Simulation summary

Formula & Symmetry & Case & Method & Integrated spin density summed over all Ga sites [electrons] & Integrated spin density summed over all In sites [electrons] & Integrated spin density summed over all O sites [electrons] & Integrated spin density summed over all Zn sites [electrons] \\
\hline
InGaZnO$_4$ (indium gallium zinc oxide) & P2/m, no. 10 & Zn-on-Ga antisite defect complexed with a Zn-on-Ga antisite defect, Ga and Zn ordered in rows, charge 0, spin 1, about C2h symmetry & HSE06 & 0.00 & -0.01 & 1.98 & 0.03 \\